DFT results

TbLaMn8C2 (Amm2) / DFT-PBE (remark: 4f levels left out) / calculated k-mesh bandgap (can be wider than the actual bandgap, values under 0.1 eV given as 0) 0.00 eV
Na2Mn2Si2O7 (Ama2, No. 40) / PBE+U / calculated k-mesh bandgap (can be wider than the actual bandgap, values under 0.1 eV given as 0) 2.88 eV
Lu5Ni19B6 (P6/mmm, No. 191) / DFT-PBE / calculated k-mesh bandgap (can be wider than the actual bandgap, values under 0.1 eV given as 0) 0.00 eV
PrCrNbO6 (C2) / DFT-r2SCAN (remark: 4f levels left out) / calculated k-mesh bandgap (can be wider than the actual bandgap, values under 0.1 eV given as 0) 0.51 eV
MnFe2Ta2O8 (C2/c, No. 15) / DFT-r2SCAN / calculated k-mesh bandgap (can be wider than the actual bandgap, values under 0.1 eV given as 0) 0.88 eV
EuFe6Ga2Ge4 (P6/mmm, No. 191) / PBE+U / calculated k-mesh bandgap (can be wider than the actual bandgap, values under 0.1 eV given as 0) 0.00 eV
NaFeSe2O8 (C2/m, No. 12) / DFT-r2SCAN / calculated k-mesh bandgap (can be wider than the actual bandgap, values under 0.1 eV given as 0) 1.46 eV
Na2ZnCrF7 (Imma) / PBE+U / calculated k-mesh bandgap (can be wider than the actual bandgap, values under 0.1 eV given as 0) 3.94 eV
Eu3La3Al22 (Cm, No. 8) / PBE+U / calculated k-mesh bandgap (can be wider than the actual bandgap, values under 0.1 eV given as 0) 0.00 eV
SmCoAl (Pnma, No. 62) / DFT-PBE (remark: 4f levels left out) / calculated k-mesh bandgap (can be wider than the actual bandgap, values under 0.1 eV given as 0) 0.00 eV
Sr4CrMo2O12 (P1, No. 1) / PBE+U / calculated k-mesh bandgap (can be wider than the actual bandgap, values under 0.1 eV given as 0) 1.35 eV
Li2Fe2TeO6 (C2/m, No. 12) / PBE+U / calculated k-mesh bandgap (can be wider than the actual bandgap, values under 0.1 eV given as 0) 1.89 eV
MgB2CrO6 (R-3, No. 148) / PBE+U / calculated k-mesh bandgap (can be wider than the actual bandgap, values under 0.1 eV given as 0) 0.43 eV
LiFeGaF6 (P321, No. 150) / PBE+U / calculated k-mesh bandgap (can be wider than the actual bandgap, values under 0.1 eV given as 0) 3.18 eV
SmScNi2Pb (P42/mnm, No. 136) / DFT-PBE (remark: 4f levels left out) / calculated k-mesh bandgap (can be wider than the actual bandgap, values under 0.1 eV given as 0) 0.00 eV
Nd2Ni12P7 (P-6, No. 174) / DFT-PBE (remark: 4f levels left out) / calculated k-mesh bandgap (can be wider than the actual bandgap, values under 0.1 eV given as 0) 0.00 eV
Eu2Mn12Co5 (R-3m) / PBE+U / calculated k-mesh bandgap (can be wider than the actual bandgap, values under 0.1 eV given as 0) 0.00 eV
Ca2CoAs2O8 (C2/m, No. 12) / PBE+U / calculated k-mesh bandgap (can be wider than the actual bandgap, values under 0.1 eV given as 0) 2.59 eV
NaFe5Ta4O18 (Cm) / DFT-r2SCAN / calculated k-mesh bandgap (can be wider than the actual bandgap, values under 0.1 eV given as 0) 1.48 eV
Sr4Fe2O7 (Cmce, No. 64) / DFT-r2SCAN / calculated k-mesh bandgap (can be wider than the actual bandgap, values under 0.1 eV given as 0) 1.83 eV
Tb5Pr4Fe4Hg5 (P4/mmm, No. 123) / DFT-PBE (remark: 4f levels left out) / calculated k-mesh bandgap (can be wider than the actual bandgap, values under 0.1 eV given as 0) 0.00 eV
Na4Ni2O5 (Fddd) / DFT-r2SCAN / calculated k-mesh bandgap (can be wider than the actual bandgap, values under 0.1 eV given as 0) 0.98 eV
Pr2Co7BP2 (P6/mmm, No. 191) / DFT-PBE (remark: 4f levels left out) / calculated k-mesh bandgap (can be wider than the actual bandgap, values under 0.1 eV given as 0) 0.00 eV
Rb2KFeF6 (Fm-3m, No. 225) / PBE+U / calculated k-mesh bandgap (can be wider than the actual bandgap, values under 0.1 eV given as 0) 4.15 eV